{"formula": "aluminum nitride", "case": "complex formed by a substitutional C impurity at the N site and a N vacancy, charge +3, spin 1/2, about Cs symmetry, nucleus: N with 4 Al at 1.81 to 1.92 Å, 3.05 Å from the atom with the most spin, mean of 2 alike", "xc": "hybrid DFT (HSE06)", "smallest-magnitude principal value of the ¹⁴N hyperfine tensor [MHz]": 0.00, "¹⁴N A-tensor eigenvalue of intermediate magnitude [MHz]": -0.07, "A(¹⁴N) principal value (largest in magnitude) [MHz]": 2.46, "core-polarization contribution to the ¹⁴N isotropic hyperfine coupling constant [MHz]": -0.66}
{"formula": "GaN(10-10), with one OH on each top Ga and one H on each top N", "case": "etch step *NH + HF(g) → F (on 1 H) + *NH-H (HF splitting its H-F bond), 0.99 nm² cell", "xc": "HSE06-D3(BJ)//r2SCAN+rVV10", "computed pre-reaction bandgap of the thin slab with surface states [eV]": 3.84, "highest occupied orbital energy of the initial slab on the absolute vacuum scale [eV]": -7.14, "slab LUMO energy vs. vacuum before the reaction step [eV]": -3.30}
{"formula": "aqueous germanium–hydrogen bond oxidation in the GeH₂(SiH₃)–H cluster model of SiGe with H₂O₂ as the oxidant", "case": "3 further explicit waters, etchant at 1 mol/L, one-step oxidation", "xc": "r2SCAN-D4/SMD//B3LYP-D4", "remark": "this method missed its lab check; the change with temperature is unreliable; B3LYP-D4 and ωB97M-V disagree, so the saddle may be misplaced; ωB97M-V's barriers for Ge and SiGe are far above those from measured etch rates", "base-10 logarithm of the per-bond Eyring rate in s⁻¹ at 80 °C and an etchant concentration of 1 mol L⁻¹": -2.1}
{"formula": "step in which adsorbed MoO₂Br₂ and adsorbed Al react to give adsorbed MoO₂Br and adsorbed AlBr on Mo(111)", "xc": "r2SCAN+rVV10//rev-vdW-DF2", "remark": "this method puts whole depositions too far uphill", "energy of reaction with all species adsorbed separately [eV]": -0.05}
{"formula": "ordered Hf₀.₅Zr₀.₅O₂", "sg": "Pc", "case": "complex formed by a substitutional F impurity at the O site and interstitial H, polar orthorhombic phase, Hf and Zr in alternate (001) planes, charge -1, spin 1/2, on the O site with 1 Hf and 2 Zr at a mean 2.11 Å, about C1 symmetry, nucleus: Zr with 6 O at 2.12 to 2.48 Å, 1 F at 2.15 Å and 1 H at 2.16 Å, with the most spin", "xc": "DD-PBE0 on HSE06 geometries", "remark": "hardly checked against measurements for such a metal; this charge is never the stable one; much of the isotropic part may be the PAW potential's error; the isotropic part is numerically unsure by about 3 MHz; the orbital term is left out, and may be large; the isotropic part lacks core polarization", "⁹¹Zr Fermi contact term A_iso [MHz]": 29.2}
{"formula": "the aqueous cleavage of the Ge-O bond of GeCl3-OGeH3 (a cluster model of GeO2) by water", "case": "3 further explicit waters, in pure water, associative path", "xc": "ωB97M-V/C-PCM//B3LYP-D4", "remark": "this method missed its lab check; in ωB97M-V/SMD it lies below a neighboring minimum, so is no barrier from that side", "Gibbs free energy of TS3 (H transfer) relative to the separated reactants at 25 °C [kJ mol⁻¹]": 23.7}
{"formula": "Al(C₂H₅)Br(a) → AlBr(a) + C₂H₅(a) at the Al-terminated Al₃Ti(110) surface", "xc": "harmonic transition-state theory on RPBE//rev-vdW-DF2", "log10 of the forward rate constant in s⁻¹ at 200 °C": 7.5, "log10 of the forward rate constant in s⁻¹ at 300 °C": 8.3, "log10 of the forward rate constant in s⁻¹ at 400 °C": 8.9, "log10 of the reverse rate coefficient in s⁻¹ per surface site at 300 °C, for unit coverages of the reacting species": 11.2}
{"formula": "gas-phase dissociative ionization e⁻ + Se(OH)(OEt) → Se(OH)⁺ + OEt + 2 e⁻", "xc": "PBE0-D3(BJ)//ωB97X-D3(BJ)", "remark": "not checked against measurements; a structure keeps a stray imaginary mode", "thermochemical threshold E_th(0 K) [eV]": 11.38}